According to WC, the (100) tetragonal BaAl4 surface (#139) (13.6 Å film) has a vacuum work function of 3.08 eV.
At the DFT-r2SCAN level, the (001) surface of SrSi2 (P4132) (4.9 Å film) shows a vacuum work function of 3.30 eV.